Calculated properties

Crystal & Symmetry & Method & Remark & Result \\
\hline
Ba1 Sn2 Zn2 & P4/nmm, no. 129 & r2SCAN meta-GGA & - & resistivity times mean free path along worst axis 85.1 ×10⁻¹⁶ Ω m² \\
In2AlN3 & Cmc21 & r2SCAN meta-GGA & - & field gradient Vzz (In) 2.44 ×10²¹ V/m²; field gradient's asymmetry (In) 0.05; quadrupole coupling size (In) 45.6 MHz; highest NQR line (In) 7.60 MHz; field gradient Vzz (Al) 0.166 ×10²¹ V/m²; field gradient's asymmetry (Al) 0.33 \\
O9 P3 Sb1 & Cc, no. 9 & r²SCAN shifted to the HSE06 gap & - & refractive index at long wavelengths 1.64; electronic permittivity 2.70; refractive index at 589 nm 1.66; birefringence at long wavelengths 0.037; birefringence at 589 nm 0.040; Abbe number 46 \\
Pr1 Sn2 & Cmmm, no. 65 & r2SCAN meta-GGA & - & states at the Fermi level per eV per atom of its element (Pr 5d) 0.44; states at the Fermi level per eV per atom of its element (Sn 5s) 0.034; states at the Fermi level per eV per atom of its element (Sn 5p) 0.33 \\
Hf1 Sc14 Zr1 & Amm2, no. 38 & r2SCAN meta-GGA & - & formation energy 0.01 eV per atom \\
Ag1 Pd2 Te4 & Fd-3m, no. 227 & r²SCAN+rVV10 & - & field gradient Vzz (Ag) 0.00 ×10²¹ V/m²; field gradient Vzz (Pd) -2.47 ×10²¹ V/m²; field gradient's asymmetry (Pd) 0.00; quadrupole coupling size (Pd) 39.4 MHz; highest NQR line (Pd) 11.8 MHz; field gradient Vzz (Te) -0.21 ×10²¹ V/m² \\
spinel cadmium chromium sulfide & - & r2SCAN meta-GGA & - & mean Bader basin volume (Cd) 19.9 Å³; mean Bader basin volume (Cr) 9.9 Å³; mean Bader basin volume (S) 24.1 Å³ \\
Ag4 Ba1 Ge2 & Cmmm, no. 65 & r2SCAN meta-GGA & - & nearest neighbours (Ge–Ge) 2.59 Å; nearest neighbours (Ag–Ge) 2.67 Å; nearest neighbours (Ba–Ge) 3.51 Å \\
calcium indium sulfide & Cccm, no. 66 & r2SCAN meta-GGA & - & hole mass (along b) 0.54 m_e; hole mass (along c) 1.1 m_e; hole mass (along a) 1.6 m_e \\
PdRuO4 & Cmmm & r2SCAN meta-GGA & - & formation energy -0.84 eV per atom \\
Ac1 Cd5 & P6/mmm, no. 191 & r2SCAN meta-GGA & - & states at Fermi level with spin-orbit coupling 0.36 per eV per atom \\
N1 Ru1 Sr2 Zn1 & P4/mmm, no. 123 & r2SCAN meta-GGA & - & interband ε2 (0.5 eV) 8.2; interband ε2 (0.75 eV) 9.6; interband ε2 (1 eV) 25; interband ε2 (1.25 eV) 33; interband ε2 (1.5 eV) 19; interband ε2 (2 eV) 10 \\
Al4 Ir5 Mg1 & P4/mmm, no. 123 & r2SCAN meta-GGA & - & nearest neighbours (Ir–Al) 2.53 Å; nearest neighbours (Mg–Ir) 2.68 Å \\
Cl8 K1 Rb4 Tl3 & R-3m, no. 166 & r²SCAN+rVV10 & - & electrons per atom (filled shells, Tl 6p) 0.8; electrons per atom (filled shells, Cl 3p) 5.7; band centre from the valence band top (filled shells, Cl 3p) -1.38 eV \\
SrRhCu2Ga4 & R-3m & r2SCAN meta-GGA & metallic, and in good metals electrons carry most of the heat & bulk over shear modulus 2.10; longitudinal sound speed 4.38 km/s; transverse sound speed 2.37 km/s; mean sound speed 2.64 km/s; Debye temperature 301 K; minimum lattice thermal conductivity 0.74 W/(m K) \\
Ca1 O6 Ra2 U1 & C2/m, no. 12 & r2SCAN meta-GGA & - & nearest neighbours (U–O) 2.09 Å; nearest neighbours (Ca–O) 2.33 Å; nearest neighbours (Ra–O) 2.85 Å \\
Ba5 Sb4 Sr1 & C2/m, no. 12 & r²SCAN+rVV10 & - & elastic constant (C44) 10.1 GPa; elastic constant (C55) 9.5 GPa; elastic constant (C66) 16.1 GPa; elastic constant (C15) 1.8 GPa; elastic constant (C25) -0.8 GPa; elastic constant (C35) 1.1 GPa \\
Ag1 Ni2 Sc2 & P4/mbm, no. 127 & r2SCAN meta-GGA & - & formation energy -0.38 eV per atom \\
tetragonal BaNi2As2 & I4/mmm & r2SCAN meta-GGA & - & electrons per atom (filled shells, Ba 5p) 6.0; band centre from the Fermi level (filled shells, Ba 5p) -13.87 eV; electrons per atom (filled shells, Ni 3d) 8.9; band centre from the Fermi level (filled shells, Ni 3d) -2.14 eV; electrons per atom (filled shells, As 4s) 1.7; band centre from the Fermi level (filled shells, As 4s) -11.54 eV \\
Au1 Cu2 Pt5 Y2 & P4/mbm, no. 127 & r2SCAN meta-GGA & - & interband ε2 (0.5 eV) 76; interband ε2 (0.75 eV) 43; interband ε2 (1 eV) 41; interband ε2 (1.25 eV) 36; interband ε2 (1.5 eV) 33; interband ε2 (2 eV) 22 \\
Mg4 Pd5 Zr1 & P4/mmm, no. 123 & r2SCAN meta-GGA & - & electrons per atom (filled shells, Zr 4d) 3.0; band centre from the Fermi level (filled shells, Zr 4d) -2.30 eV; electrons per atom (filled shells, Pd 4d) 9.6; band centre from the Fermi level (filled shells, Pd 4d) -3.40 eV \\
Eu1 Sc2 Te4 & P2/m, no. 10 & r²SCAN+rVV10 & - & volume 32.1 Å³ per atom \\
F1 Mo1 O1 & C2/m, no. 12 & r²SCAN+U+rVV10 & - & hole mass (along b) 3.0 m_e; hole mass (along c) 3.8 m_e \\
Ge1 O6 Rh1 Ru1 & P4$_2$nm, no. 102 & r2SCAN meta-GGA & - & bulk over shear modulus 2.14; longitudinal sound speed 7.91 km/s; transverse sound speed 4.25 km/s; mean sound speed 4.74 km/s; Debye temperature 653 K; minimum lattice thermal conductivity 2.0 W/(m K) \\